Computed values

We ran DFT (r2SCAN) on Li₃NdAs₂ (P-3m1) and found that its V/N is 18.6 A^3/atom. We ran r2SCAN+rVV10 on the (10-10) surface of Li2Ca6NiCu3As6 (P-62m) (no spin) and found that its surface energy σ is 1.00 J m-2.